Compound & Symmetry & Case & Functional & Remark & Result \\
\hline
Pd6CuAl2 & Fmmm & - & DFT-PBEsol & - & volume 13.9 Å^3/atom \\
(10-11)-oriented rhombohedral Ir3Sn4 surface & R-3m & film thickness 3.6 Å & DFT-HSE06 & doubtful: it includes the strain energy of another functional's geometry & γ_surf 1.12 J/m^2 \\